Simulation summary

Task: estimate the PBEsol+SOC result for IrMnHf2 (P4/mmm) (remark: doubtful).
Answer: DOS within ~0.2 eV of EF 0.270 states/eV per atom

Q: What does vdW-DF-cx give for a slab cut parallel to the (110) plane of Cu4Ni (parent-cubic {210} orientation, thickness of about 8 Å, with replacement of the outermost copper by ruthenium)?
A: The DOS within ~0.2 eV of EF is 0.824 states/eV per atom, the spin polarization near EF is -49.37 % and the largest on-site spin moment is 1.794 μ_B.

Task: estimate the vdW-DF3-opt1 result for a slab cut parallel to the (110) plane of ZnYMgCa (thickness of about 10 Å, with substitution of the outermost Ca by Sc) (remark: doubtful).
Answer: DOS within ~0.2 eV of EF 1.172 states/eV per atom

Q: What does HSE12s give for a (0001) film of Sc3Zr (about 8 Å thick, with Lu for the outermost Sc)?
A: The DOS within ~0.2 eV of EF is 1.171 states/eV per atom.

Task: estimate the TASK result for the (110) surface of Ti2NbCN2 (I4mm) (10.7 Å film).
Answer: DOS within ~0.2 eV of EF 0.331 states/eV per atom

Task: estimate the r²SCAN result for the (001) surface of Nb4SbSe8 (F-43m) (15.8 Å film).
Answer: DOS within ~0.2 eV of EF 0.427 states/eV per atom

Task: estimate the rVV10 result for an atomically thin sheet of Pt2SnTaSe8 (Pm) (1 monolayer).
Answer: DOS within ~0.2 eV of EF 0.285 states/eV per atom

Task: estimate the vdW-DF3-opt2 result for a (001) slab of V3SiC (Pnma) (d_slab = 5.6 Å).
Answer: DOS within ~0.2 eV of EF 1.077 states/eV per atom

Task: estimate the HSE06 result for GaZnScCa (F-43m).
Answer: DOS within ~0.2 eV of EF 0.382 states/eV per atom and mean Fermi speed 5.791 10⁵ m/s

Q: What does PBEsol give for a (110) slab of Ir8Ru (I4/mmm) (d_slab = 17.2 Å)?
A: The DOS within ~0.2 eV of EF is 0.897 states/eV per atom.

Q: What does r²SCAN give for a (001) slab of ZnSc2N (Cmcm) (d_slab = 6.6 Å)?
A: The DOS within ~0.2 eV of EF is 0.823 states/eV per atom.

Task: estimate the HSE06 result for a (010) slab of Cu2AgLa8 (C2/m) (d_slab = 7.7 Å).
Answer: DOS within ~0.2 eV of EF 1.004 states/eV per atom

Task: estimate the HSE06 result for the (001) surface of Ag2In (Cmcm) (7.2 Å film) (remark: doubtful).
Answer: DOS within ~0.2 eV of EF 0.431 states/eV per atom

Task: estimate the HSE06 result for a (101) slab of Ti2La3N6 (I4/mmm) (d_slab = 7.7 Å).
Answer: DOS within ~0.2 eV of EF 0.109 states/eV per atom

Q: What does PBEsol give for PtCo2Te6 (P-31m)?
A: The DOS within ~0.2 eV of EF is 0.500 states/eV per atom.

Q: What does PBEsol give for a (100) slab of NiTi2 (I4/mcm) (d_slab = 11.9 Å)?
A: The DOS within ~0.2 eV of EF is 1.517 states/eV per atom.